formula  symmetry  functional  computed minimum vertical band gap [eV]  experiment
LiBiO3  R-3, rhombohedral  HSE06@PBE  2.595  LiBiO3 (Pccn): band gap 1.63 eV